Q: What does HSE06 at r2SCAN's lattice give for a complex of carbon substituting for oxygen and carbon substituting for silicon in alpha-quartz SiO2 (P3221) (charge 0, C1 symmetry, local vibrational mode: the highest of 3, shared by the defect's C and C) (remark: its lab check passed, but had no case like this)?
A: The harmonic wavenumber ν̃ is 1672 cm⁻¹.

Q: What does DFT (r2SCAN) give for a complex of a carbon substitutional and interstitial nitrogen in c-Si (charge 0, C1 symmetry, local vibrational mode: the 2nd highest of 5)?
A: The harmonic wavenumber ν̃ is 761 cm⁻¹, the harmonic vibrational frequency (64-site supercell, single k-point) is 749 cm⁻¹ and the localised-mode wavenumber in the harmonic approximation for ¹⁵N rather than ¹⁴N on the defect's N site is 742 cm⁻¹.